Computed values

When SrAl4S7 (C2/c) is calculated with HSE06, the enthalpy of formation is -1.42 eV atom⁻¹.